At the DFT (r2SCAN) level, the (101̄3) surface plane of Sc₂Co₃Al (P6₃/mmc, #194) shows a surface energy σ of 1.91 J m-2. At the DFT (r2SCAN) level, Ca₂BiO₂(AsO₄) (Cmc2₁, #36) shows a formation energy per atom of -2.31 eV atom⁻¹.